- Pt4NbV3 in I4/mmm: r2SCAN+rVV10 N(E) within ~0.2 eV of EF 0.599 states/eV per atom
- Sc2Ge in P4/nmm: PET-MAD-S 1.6 (machine-learned potential) lowest q = 0 optical phonon frequency ν_opt (minus sign if imaginary) 115.5 1/cm
- CuBi2VO6 in C2/m, on the lattice of CuBi2MnO6: DFT-PBEsol (remark: doubtful) lowest q = 0 optical phonon frequency ν_opt (minus sign if imaginary) -99.10 1/cm
- CaO2 in C2/c: DFT-r2SCAN calculated band-gap energy 3.61 eV
- Mg2Au2AlGa in P-4m2: DFT-r2SCAN volume 19.8 Å³ per atom
- Rb2HfCl2I4 in C2/m: LAK calculated smallest valence-to-conduction band gap at the same k-point 2.872 eV
- Ti2Nb in Cmcm: DFT-HSE06 (remark: doubtful: the k-mesh, or the interpolation on it, may be too coarse) N(E) within ~0.2 eV of EF 0.810 states/eV per atom
- Hf2ZnN in R-3m: DFT-PBEsol density 11.98 g cm⁻³, avg. NN distance rNN 2.381 Å, lattice parameter a 3.198 Å, length of lattice vector c 20.50 Å, average Hf-site bond length (3 nearest neighbors) 2.224 Å